Simulation summary

WCrYO6 (P-31c) by r2SCAN+U => site-averaged Cr spin moment (incl. induced contributions) 3 Bohr magnetons
Ga3Ni2MnTi3 (P-62m) by r2SCAN => site-averaged Ti spin moment (incl. induced contributions) 0.17 Bohr magnetons, site-averaged Mn spin moment (incl. induced contributions) 0.20 Bohr magnetons, site-averaged Ni spin moment (incl. induced contributions) 0.19 Bohr magnetons
RhMn2Sr3O9 (P-3m1) by r2SCAN => site-averaged Mn spin moment (incl. induced contributions) 3.9 Bohr magnetons
Gd2Ti2O7 (C2/m) by r2SCAN => site-averaged Gd spin moment (incl. induced contributions) 7 Bohr magnetons
hexagonal perovskite Ru2CaBa3O9 by r2SCAN => site-averaged Ru spin moment (incl. induced contributions) 2.76 Bohr magnetons
CoNdSi (P4/nmm) by r2SCAN (remark: With all its spins parallel, the crystal lies 10 meV per spin above this order in r2SCAN, which is far less than in the model. So its spins don't follow the model, and none of these values can be relied on) => site-averaged Co spin moment (incl. induced contributions) 0.52 Bohr magnetons
VOHF (P212121) by r2SCAN+U => site-averaged V spin moment (incl. induced contributions) 3 Bohr magnetons
Ti4VN (Cmc21) by r2SCAN => site-averaged V spin moment (incl. induced contributions) 1.07 Bohr magnetons
TiMnCa2O6 (P21/c) by r2SCAN+U => site-averaged Mn spin moment (incl. induced contributions) 3 Bohr magnetons
MnMgLa2O6 (R-3) by r2SCAN+U => site-averaged Mn spin moment (incl. induced contributions) 3 Bohr magnetons
Al3Ru2Co (P4/mmm) by r2SCAN => site-averaged Co spin moment (incl. induced contributions) 0.54 Bohr magnetons
In2Eu (P63/mmc) by r2SCAN+U => site-averaged Eu spin moment (incl. induced contributions) 7.03 Bohr magnetons
EuIBr (Pnma) by r2SCAN+U => site-averaged Eu spin moment (incl. induced contributions) 6.97 Bohr magnetons
BaLa2IrO8 (P2/m) by r2SCAN => site-averaged Ir spin moment (incl. induced contributions) 2.78 Bohr magnetons
Y2Co3Si (R-3m) by r2SCAN => site-averaged Co spin moment (incl. induced contributions) 0.91 Bohr magnetons
IrGaYO6 (P-31c) by r2SCAN => site-averaged Ir spin moment (incl. induced contributions) 2.76 Bohr magnetons